Calculated properties

According to DFT-r2SCAN, ZrTa3N6 [P21/m] has a ratio of the second-largest to the largest principal plasma energy of 0.57, a fraction of incident solar radiation absorbed by a flat surface of 67 %, a T_vis (daylight, 10 nm thick film) of 53 %, a −Re(ε)/Im(ε) at a wavelength of 633 nm of 0.00, a power reflection coefficient at 633 nm of 29 % and a ΔR between polarizations at 633 nm of 5 points.

At the DFT-r2SCAN level, MoYC2 [Pnma, orthorhombic] shows a ratio of the second-largest to the largest principal plasma energy of 0.84, a fraction of incident solar radiation absorbed by a flat surface of 49 %, a T_vis (daylight, 10 nm thick film) of 27 %, a −Re(ε)/Im(ε) at a wavelength of 633 nm of 0.00, a power reflection coefficient at 633 nm of 49 % and a ΔR between polarizations at 633 nm of 9 points.

At the DFT-r2SCAN level, SnCuZr [Pnma, orthorhombic] shows a ratio of the second-largest to the largest principal plasma energy of 0.71, a fraction of incident solar radiation absorbed by a flat surface of 50 %, a T_vis (daylight, 200 nm thick film) of 0.00 %, a −Re(ε)/Im(ε) at a wavelength of 555 nm of 0.00, a power reflection coefficient at 555 nm of 45 % and a ΔR between polarizations at 555 nm of 4 points.

At the DFT-r2SCAN level, orthorhombic Y3Ge5 shows a ratio of the second-largest to the largest principal plasma energy of 0.67, a fraction of incident solar radiation absorbed by a flat surface of 44 %, a T_vis (daylight, 10 nm thick film) of 22 %, a −Re(ε)/Im(ε) at a wavelength of 555 nm of 0.00, a power reflection coefficient at 555 nm of 52 % and a ΔR between polarizations at 555 nm of 6 points.

According to r2SCAN+rVV10, Pd7Se4 [P21212, orthorhombic] has a ratio of the second-largest to the largest principal plasma energy of 0.81, a fraction of incident solar radiation absorbed by a flat surface of 42 %, a T_vis (daylight, 10 nm thick film) of 30 %, a −Re(ε)/Im(ε) at a wavelength of 633 nm of 0.27, a power reflection coefficient at 633 nm of 56 % and a ΔR between polarizations at 633 nm of 6 points.

At the DFT-r2SCAN level, W4Ti [R-3m, rhombohedral] shows a ratio of the second-largest to the largest principal plasma energy of 1, a fraction of incident solar radiation absorbed by a flat surface of 37 %, a T_vis (daylight, 200 nm thick film) of 0.00 %, a −Re(ε)/Im(ε) at a wavelength of 555 nm of 0.00, a power reflection coefficient at 555 nm of 56 % and a ΔR between polarizations at 555 nm of 1 points.

According to DFT-r2SCAN, AlCu6Ge [Pmm2, orthorhombic] has a ratio of the second-largest to the largest principal plasma energy of 0.84, a fraction of incident solar radiation absorbed by a flat surface of 26 %, a T_vis (daylight, 10 nm thick film) of 38 %, a −Re(ε)/Im(ε) at a wavelength of 633 nm of 1.07, a power reflection coefficient at 633 nm of 66 % and a ΔR between polarizations at 633 nm of 13 points.

At the DFT-r2SCAN level, CrPd2Cu [P4/mmm] shows a ratio of the second-largest to the largest principal plasma energy of 1, a fraction of incident solar radiation absorbed by a flat surface of 35 %, a T_vis (daylight, 10 nm thick film) of 29 %, a −Re(ε)/Im(ε) at a wavelength of 633 nm of 0.41, a power reflection coefficient at 633 nm of 60 % and a ΔR between polarizations at 633 nm of 5 points.